{"formula": "Sc₂CoGeSi", "sg": "#12", "xc": "r2SCAN", "average vacancy-set energy [eV]": 2.01}
{"formula": "Y2ZnSi3", "sg": "Fddd", "xc": "r2SCAN", "average vacancy-set energy [eV]": 0.63}
{"formula": "Mn₂RuSi", "sg": "#119", "xc": "r2SCAN", "average vacancy-set energy [eV]": 1.55}
{"formula": "Al", "sg": "Fm-3m", "xc": "r2SCAN", "average vacancy-set energy [eV]": 0.74}